Computed values

With G0W0@ωB97X-D3(BJ)//ωB97X-D3(BJ), we obtain for gaseous Nb(NtBu)(NEt2)2 (name: (tert-butylimido)bis(diethylamido)niobium) (remark: not checked against measurements) a binding energy of occupied level 31, counted from the highest, with levels of like energy grouped of 27.1 eV and a binding energy of occupied level 32, counted from the highest, with levels of like energy grouped of 38.7 eV.
Calculations on one Ga atom on free-standing monolayer 1H-MoS2 with O in place of both S atoms of one column (where it lands) with r²SCAN+rVV10 (remark: this method missed its lab check) yield an atom–sheet distance, measured from the sheet's mid-plane of 3.08 Å.
Calculations on the recoil ejection of Hf from the surface of hydroxylated monoclinic HfO2(001), with 7.6 bridging OH per nm², then modified (OH replaced by F: 5.7 per nm²) (kick along the outward normal to the Hf atom, which has 4 Hf-O and 2 Hf-F bonds to the surface and lies 1.16 Å below the highest atom, 1.06 nm² cell at 0 K, one trajectory after a recoil of 21.52 eV, the departing fragment being the kicked atoms with any ligands that hung on them, less any that have broken away) with r²SCAN molecular dynamics (remark: may be off, as the trajectory didn't conserve energy well) yield a kinetic energy associated with the fragment's normal velocity at 110.8 fs of 3.58 eV, a kinetic energy associated with the fragment's normal velocity at 136.04 fs of 3.13 eV, a kinetic energy associated with the fragment's normal velocity at 166 fs of 2.95 eV, a kinetic energy associated with the fragment's normal velocity at 191.5 fs of 3.24 eV, a kinetic energy associated with the fragment's normal velocity at 221.5 fs of 2.49 eV and a kinetic energy associated with the fragment's normal velocity at 253 fs of 2.18 eV.
With ωB97M-V//ωB97X-D3(BJ), we obtain for the reactant complex of the gas-phase abstraction Rh(EtCp)(chd) + CH3 → Rh(cyclo[CH2CHCHCHCHCH])(EtCp) + CH4 (doublet; chd: 1,3-cyclohexadiene) (remark: not checked against measurements) a 298 K enthalpy referenced to the isolated reactants of -2.2 kJ/mol.
Calculations on a single W adatom on Ru(0001) with Cu in a quarter of its top layer with r²SCAN+rVV10 (remark: not checked against measurements; the program warned about an electronic state; the slab's magnetism may be an artefact; the added element's arrangement is assumed) yield a hopping diffusion barrier E$_{hop}$ along the lowest-barrier direction of 1.448 eV.
Calculations on an ordered alloy with phosphorus at a site fraction x = 1/16 on the tungsten sublattice of W (space group Im$\bar{3}$m) (uncharged W$_{15}$P ordered cell, symmetry Pm-3m, pulled along [100] under uniaxial stress) with DFT-r2SCAN yield a transverse strain along [010] at 13.9% tensile strain of -4.4 %, a transverse strain along [010] at 15% tensile strain of -4.8 %, a transverse strain along [010] at 16.2% tensile strain of -5.4 % and a transverse strain along [010] at 17.5% tensile strain of -5.9 %.
Calculations on an O atom (in ClOS; bonded to S, and to Zr of the surface) of reacted SOCl2 (split into ClOS (on O and Zr) and Cl (on Zr)) on bare monoclinic ZrO2(-111) (coverage 0.75 per nm²) with r²SCAN on r²SCAN+rVV10 geometries (remark: other products may be lower) yield an initial-state Bader charge of O (no core hole) of -1.26 e, a final-state partial charge on O from Bader analysis, including the charge of the core hole of -0.76 e and a Bader electrons gained by the adsorbate upon core-hole creation (overestimates the charge transfer) of 0.31.
Calculations on the etch step Br2(g) → Br (held as an anion, near the surface but with no covalent bond to it) + Br (on the site's own Si and its neighbour Si), with the surface's Si-Si (the named bond) parted (the first reaction of Br2 near the Si-Si chain bond of (*Si)(*SiH)SiBr2; once the site has reacted with 1 HBr) on Si(110), with one H on each top Si atom (1.25 nm² cell) with r²SCAN+rVV10 (remark: this method missed its lab check on barriers; another bond may react more easily) yield a ΔE‡ relative to the adsorbed reactants of 0.56 eV, a ΔE$_{TS}$ vs. isolated reactants of 0.18 eV, a reverse barrier of 0.35 eV and an effective barrier (largest energy rise from an earlier to a later state along the pathway) of 0.56 eV.
Calculations on an F atom (bonded to 2 Cu of the surface; one of 2 alike) of reacted XeF2 (split into Xe (on Cu) and 2 × F (on Cu)) on Cu(100) (clean surface) (0.99 nm⁻² coverage) with RPBE ΔSCF on r²SCAN+rVV10 geometries (remark: its lab check passed, but had no case like this; other products may be lower) yield a F 1s BE (vs. E$_F$, one-point calibration to experiment) of 682.86 eV.
With r²SCAN-D4//ωB97X-D3(BJ), we obtain for the gas-phase dissociative ionization e⁻ + Co(CO)(NO)(NMe3) → Co(CO)(NO)⁺ + NMe3 + 2 e⁻ (remark: not checked against measurements) a 0 K thermochemical threshold energy of 9.28 eV.
With r²SCAN on HSE06 geometries, we obtain for a C atom occupying a N lattice site neighboring a N vacancy in BN (space group F$\bar{4}$3m) (charge +1, spin 1/2, about Cs symmetry, nucleus: B with 3 N at 1.50 Å, with the most spin) (remark: in a test radical the isotropic part was over 25% off the all-electron value) a ¹¹B isotropic HFCC of 40.7 MHz and a ¹¹B anisotropic hyperfine constant b (A∥ = a + 2b) of 13.9 MHz.
With DFT-r2SCAN, we obtain for brittle cleavage along a (100) sheet of Nb solutes occupying Ti lattice sites in TiN (space group Fm$\bar{3}$m) (areal density of Nb 2.79 per nm² (1 every 4 planar primitive cells), neutral cell, cleaved between layers 2.12 Å apart with Ti and N outermost on each face, Nb on the surface after separation and relaxation) a partial charge on niobium from Bader analysis of 1.91 e, a nearest Nb–N separation of 2.034 Å and a z(Nb) − z(topmost host atom) of -0.22 Å.
With DFT-PBEsol, we obtain for the band of the symmetric Mo-O stretch of O bonded to C and two Mo (mixed with the Mo-C stretch of C bonded to Co, three Mo and O; one mode per cell) at the reacting site after the step CoCp(CO)2 → Co(C5H5)(CO)* + CO* on Mo(110) (clean) (1.1 nm² surface cell) (remark: the product may have lower forms) an average length of the stretching bonds of 2.165 Å.
With RPBE, we obtain for an ordinary bond between two Ge atoms close to where nitrided GeO$_2$ meets the (001) face of germanium (1.1 Å into the Ge from interface 2, total charge 0, reaction: among the atoms of Ge-Ge + NH3, a step that breaks Ge-N, Ge-Ge and N-H and forms Ge-H, Ge-H, Ge-O and Ge-N) (remark: one path at one site in one model; a more direct path may be much lower; an end point may not be fully relaxed; more than one step, with one saddle converged; the path dips below its start; not checked against measurements) an activation barrier in the forward direction of 1.66 eV.
Calculations on a Zn atom (bonded to 4 O; 3.49 Å from the defect) at interstitial H (charge -1; as a hydroxyl; nearest metals In at 2.6 Å, In at 2.8 Å, In at 2.8 Å, In at 2.8 Å and In at 3.2 Å) in In-Zn-O in the amorphous phase (In:Zn at. ratio 2:1) with DFT-r2SCAN (remark: not checked against measurements; a learned potential made the glass; it may ionize in a larger cell; metals trap two of the electrons, and in HSE06 such forms are almost never as stable as charge +1; includes a lasting rearrangement of the glass; without the cell's charged background, about 0.2 eV higher per unit of positive charge; with the core hole its sign may differ) yield an initial-state Zn 1s core-level binding energy shift relative to the Zn average in the defect-free film of 0.11 eV and an initial-state Zn 1s core-level shift (CLS) from the same atom's binding energy in the pristine structure of 0.33 eV.
Calculations on SiCl$_4$* dissociation to SiCl$_3$* and Cl* on CH$_3$-precovered (8.8 nm⁻²), Si-terminated C54-TiSi$_2$(111) (supercell area of 1.36 nm²) with harmonic transition-state theory on rev-vdW-DF2 (remark: this method missed its lab check on clean surfaces' barriers; the surface itself rearranges; may include a further rebuilding of the surface; the barrier may be too low, as DFT didn't follow the whole path; may be too fast, as any rise to the separated fragments isn't counted) yield a log10 of the rate constant of the forward reaction in s⁻¹ at 200 °C of -4.1, a log10 of the rate constant of the forward reaction in s⁻¹ at 300 °C of -1.1, a log10 of the rate constant of the forward reaction in s⁻¹ at 400 °C of 1.0 and a log10 γ (reaction probability per gas-phase collision with the surface, no blocking by the layer, 300 °C) of -14.2.